Calculated properties

PBE0@PBE gives the (10-10) surface of 4H-SiC (space group P63mc) (8.0 Å film, hydrogen-capped) a calculated band gap of 4.43 eV. Experiment gives bulk SiC (4H, P63mc) a band gap of 3.23 eV (300 K).
HSE06@PBE predicts that a film with its surfaces parallel to the (0001) planes of silicon nitride (ca. 7 Å thick, outermost nitrogen exchanged for antimony) has a calculated band gap of 2.27 eV.